Computed values

formula & space group & method & result \\
\hline
rhombohedral Na4NiCr3Se8 & No. 166 & r2SCAN meta-GGA & magnetization M 0.50 Bohr magnetons per atom \\
RhPt3Ga2 & Pmc21 & r2SCAN meta-GGA & imaginary dielectric function ε_2 (interband only) at 3 eV 13; imaginary dielectric function ε_2 (interband only) at 5 eV 7.6 \\
trigonal K3ErSb2O6 & No. 164 & r2SCAN meta-GGA & in-plane (ab) hole effective mass 1.2 m_e; c-axis hole mass m_h,c 1.5 m_e \\
triclinic C11H13NO4 & No. 2 & r2SCAN+rVV10 & N 2p orbital occupancy per atom 3.8; band center ε_2p − E_VBM of occupied N states -5.86 eV \\
Sc2RhGa & P4/mmm & r2SCAN meta-GGA & real part of the relative permittivity at 633 nm -0.35; imaginary part of the dielectric function at 633 nm 17 \\
tetragonal Ba2Zn2SbAsF2 & No. 99 & r2SCAN meta-GGA & in-plane (ab) hole effective mass 0.30 m_e \\
orthorhombic Ba2MnHfTe5 & No. 36 & r2SCAN+rVV10 & band center ε_5s − E_VBM of occupied Te states -10.48 eV; Te 5p orbital occupancy per atom 4.9; band center ε_5p − E_VBM of occupied Te states -2.06 eV \\
monoclinic Na2CeYTe4 & No. 10 & r2SCAN+rVV10 & electron DOS effective mass 1.8 m_e; effective density of states in the conduction band at room temperature 6.1e+19 cm^-3; energy separation to the next conduction band of the same spin 0.01 eV; density-of-states mass m_d* for holes 27 m_e; hole effective density of states (Nv) at room temperature 3.4e+21 cm^-3; VB1–VB2 splitting in the spin channel of the VBM 0.75 eV \\
Zn2P2S7 & C2 & r2SCAN meta-GGA & shear modulus G 19.7 GPa; Young's modulus (Y) 48.6 GPa; Poisson's ratio 0.24; volumetric mass density 2.90 g/cm3; bulk modulus 28.9 GPa; universal anisotropic index 2.2 \\
orthorhombic HfPdZn & No. 63 & r2SCAN meta-GGA & ΔH_f -0.58 eV atom⁻¹ \\
monoclinic TlFe2I8 & No. 12 & r2SCAN+U+rVV10 & mean net atomic charge of Tl from Bader analysis 0.70 e; mean net atomic charge of Fe from Bader analysis 1.13 e; mean net atomic charge of I from Bader analysis -0.37 e \\
orthorhombic Cu2MnGeSe4 & No. 31 & r2SCAN meta-GGA & dE_g/dP 51.1 meV/GPa; computed V(dE_g/dV) -3.25 eV; computed derivative of the smallest direct gap with respect to ln V -3.25 eV; slope of ln(magnetic moment) vs. ln(volume) 0.10; bulk modulus 63.7 GPa \\
Sr2Pd5As2 & P4/mmm & r2SCAN meta-GGA & (ρλ)_max (worst transport axis) 18.3 ×10⁻¹⁶ Ω m² \\
orthorhombic Sc3CoPt2 & No. 65 & r2SCAN meta-GGA & B_0 134 GPa \\
rhombohedral Tl2SrCdCl6 & No. 148 & HSE06 hybrid DFT & computed E_g 5.16 eV \\
monoclinic SrCe2PuAs4 & No. 10 & r2SCAN+rVV10 & DOS at E_F 0.63 per eV per atom \\